First-principles data

| Compound | Symmetry | System | Method | Remark | Result |
|---|---|---|---|---|---|
| Cu2CdSiTe2Se2 | Fmm2 | (111) surface | r²SCAN+rVV10 | - | surface energy 0.5 J/m² |
| barium palladium sulfide BaPd2S4 | No. 11 | - | DFT-r2SCAN | - | formation energy -1.0 eV per atom |
| Cu2PSe3 | No. 44 | (101)-oriented surface | the study of adsorption in HSE06+D4 (starting from r²SCAN's structures) | - | adsorption energy of H by HSE06+D4 -0.84 eV |
| cesium iridium oxide Cs4IrO4 | No. 12 | - | r²SCAN+rVV10 | the magnetic order is undecided | largest atomic moment 1.17 μB; magnetisation 0.00 T; lead of parallel spins over the best other order -5 meV per magnetic atom |
| Cs2(SH)I | No. 11 | - | r²SCAN+rVV10 | - | bulk modulus 15 GPa |
| half-Heusler NbCoSb | - | - | DFT-r2SCAN | - | energy of the cheapest swap of two unlike atoms 0.21 eV |
| L12 Ni3Ge | - | - | DFT-r2SCAN | - | shear modulus 99 GPa; Young's modulus 256 GPa |
| nickel oxide Ni5O6 | No. 12 | (10-1)-oriented surface | DFT-r2SCAN | - | adsorption energy of whole H2 in r2SCAN -0.21 eV |
| Ti3CdC2 MAX phase | - | - | DFT-r2SCAN | - | formation energy -0.8 eV per atom |
| In15WSe16S8 | No. 8 | - | r²SCAN+rVV10 | - | largest atomic moment 0.45 μB; magnetisation 0.01 T |
| In16BAs15 | I-43m | - | DFT-HSE06 | - | theoretical band gap 0.0 eV |
| trigonal magnesium arsenide | - | interstitial hydrogen atom | r²SCAN, against HSE06's band edges | - | defect's donor level, below the conduction-band bottom 0.87 eV; defect's deepest level, from the nearer band edge 0.66 eV; defect's acceptor level, above the valence-band top 0.66 eV; formation energy of interstitial H⁺ at the valence-band top 1.22 eV |